Computed values

crystal  symmetry  system  method  surface energy σ [J/m2]
In3GaAs4  Cm  (010) surface, 8.5 Å film  PBEsol  0.54